Computed values

* O interstitial near the interfaces of a HfO2/SiO2/Si(110) gate stack, SiO2/Si(110) interface 1 (upper Si face), 0.0 Å into the a-SiO2, bound to 2 Si in the +2 charge state and 2 Si in the 0 state: r2SCAN meta-GGA (remark: one site in one model; one charge is only metastable; its rebonding leaves an atom further out short of a bond; a charge may be bound only by the small cell; the same calculation in HSE06 missed its lab check) +2/0 CTL with respect to the VBM of Si -0.87 eV
* interstitial iron near the Si(001)/SiO2 interface (model 2), 1.5 Å from interface 1 into the Si, q = +2: bonded to 4 O, q = -2: bonded to 6 Si: TASK (remark: one site in one model; includes a wider rearrangement of the stack; the defect moves or rebonds away from this site; a charge may be bound only by the small cell; its depth differs with its charge) +2/+1 CTL with respect to the VBM of Si 0.00 eV
* V_N near the Si4O5N2/Si(001) interface, distance to interface 2 = 3.0 Å, in a-Si4O5N2, Si coordination number 3: HISS (remark: one site in one model; the defect moves or rebonds away from this site; its rebonding leaves an atom further out short of a bond; the same calculation in HSE06 missed its lab check) +1/0 CTL with respect to the VBM of Si 0.75 eV, 0/-1 CTL with respect to the VBM of Si 0.94 eV
* H interstitial close to the Si(111)/Si3N4 interface, distance to interface 1 = 0.9 Å, in a-Si3N4, CN(N) = 1 at q = +1, CN(N) = 1 at q = -1: TASK (remark: one site in one model; the H stays a proton, with its electrons on the stack's own atoms; the same calculation in HSE06 missed its lab check) +1/-1 CTL with respect to the VBM of Si 1.00 eV